First-principles data

crystal; symmetry; theory; remark; enthalpy of mixing ΔH_mix from the Fm-3m end members CdF2 and SrF2 [meV atom⁻¹]
SrCdF4; P4/mmm; LDA (VWN); doubtful: it includes the strain energy of another functional's geometry; 25.86